Simulation summary

r2SCAN on r2SCAN+rVV10 geometries predicts that a free-standing (101) slab of tetragonal (P42/nmc) Hf0.5Zr0.5O2 with 5 cation layers (alternating Hf/Zr planes, 2 F substituting for each of 2 O per 45 Å² per side, indexed to a 3.6 × 3.6 × 5.2 Å cell) (remark: not checked against measurements; the bare film is only metastable) has an energy change from the bare film (per O replaced by 2 F, taking up HF and giving off H2O, negative if favorable) of -2.259 eV.